DFT results

1. RuPtSb$_{6}$ (C2/m): r2SCAN+rVV10 volume per atom 25.3 Å³/atom
2. Tl$_{2}$TeSe$_{2}$ (C2/c): r2SCAN+rVV10 volume per atom 29.9 Å³/atom
3. ReOCl$_{4}$ (P2$_{1}$/c): r2SCAN+rVV10 volume per atom 23.7 Å³/atom
4. Y2Cu2Ga (Immm): r²SCAN volume per atom 19.6 Å³/atom
5. BaRhO$_{3}$ (P6$_{3}$/mmc): r²SCAN volume per atom 14.3 Å³/atom
6. BaCdIn$_{2}$Cl$_{6}$ (R$\bar{3}$): r2SCAN+rVV10 volume per atom 31.0 Å³/atom
7. Zr$_{4}$MnRh$_{3}$ (P4/mmm): r²SCAN volume per atom 17.9 Å³/atom
8. CaCrRhP2 (I-4m2): r²SCAN volume per atom 15.9 Å³/atom